At the r²SCAN with semicore states level, a Zn atom (bonded to 4 O at 1.93 to 2.12 Å) in amorphous InGaZnO₄ quenched at 270 K/ps (defect-free, quenched sample 7) (remark: such values missed their lab check; a learned potential made the glass) shows a quadrupole coupling C_Q of ⁶⁷Zn of 28.1 MHz.